Calculated properties

Formula & Symmetry & Case & Method & Lowest q = 0 optical phonon frequency ν_opt (minus sign if imaginary) [1/cm] \\
\hline
α-SnSe & Pnma & -2.4% biaxial strain in the (100) plane & rev-vdW-DF2 & 27.02 \\
Ba₂RuNbO₆ & No. 123 & - & MACE-MPA-0 (machine-learned potential) & 87.15 \\